First-principles data

the Wannier-Mott model (on r²SCAN's masses and permittivity) run on CsAgH2 [I-42d] (remark: by the Wannier-Mott model) finished: computed exciton binding energy included in the optical gap = 0.10 eV
the Wannier-Mott model (on r²SCAN's masses and permittivity) run on Li4SrP2 [R-3m] finished: computed exciton binding energy included in the optical gap = 0.06 eV
the Wannier-Mott model (on r²SCAN's masses and permittivity) run on Th2O3Se [P4/nmm] (remark: by the Wannier-Mott model) finished: computed exciton binding energy included in the optical gap = 0.10 eV
the Wannier-Mott model (on r²SCAN's masses and permittivity) run on rutile SnO2 [P42/mnm] (remark: by the Wannier-Mott model) finished: computed exciton binding energy included in the optical gap = 0.15 eV
the Wannier-Mott model (on r²SCAN's masses and permittivity) run on cesium tin trichloride [R3m] finished: computed exciton binding energy included in the optical gap = 0.10 eV
the Wannier-Mott model (on r²SCAN's masses and permittivity) run on tetragonal silver mercury iodide (remark: by the Wannier-Mott model) finished: computed exciton binding energy included in the optical gap = 0.08 eV
the Wannier-Mott model (on r²SCAN's masses and permittivity) run on La2NbSiN5 [Cc] (remark: by the Wannier-Mott model) finished: computed exciton binding energy included in the optical gap = 0.10 eV
the Wannier-Mott model (on r²SCAN's masses and permittivity) run on wurtzite magnesium selenide finished: computed exciton binding energy included in the optical gap = 0.12 eV
the Wannier-Mott model (on r²SCAN's masses and permittivity) run on Ga2SeS [P63mc] finished: computed exciton binding energy included in the optical gap = 0.04 eV
the Wannier-Mott model (on r²SCAN's masses and permittivity) run on KZnP [P63/mmc] finished: computed exciton binding energy included in the optical gap = 0.04 eV
the Wannier-Mott model (on r²SCAN's masses and permittivity) run on Rb2Sn2O3 [R-3m] finished: computed exciton binding energy included in the optical gap = 0.10 eV
the Wannier-Mott model (on r²SCAN's masses and permittivity) run on LiZn2AlS4 [I-42m] finished: computed exciton binding energy included in the optical gap = 0.11 eV
the Wannier-Mott model (on r²SCAN's masses and permittivity) run on ZrSeS [P3m1] (remark: by the Wannier-Mott model) finished: computed exciton binding energy included in the optical gap = 0.05 eV
the Wannier-Mott model (on r²SCAN's masses and permittivity) run on Ca2WPN5 [Ima2] (remark: by the Wannier-Mott model) finished: computed exciton binding energy included in the optical gap = 0.15 eV
the Wannier-Mott model (on r²SCAN's masses and permittivity) run on KNaLiP [F-43m] finished: computed exciton binding energy included in the optical gap = 0.06 eV
the Wannier-Mott model (on r²SCAN's masses and permittivity) run on chalcopyrite silver aluminium sulfide [I-42d] finished: computed exciton binding energy included in the optical gap = 0.09 eV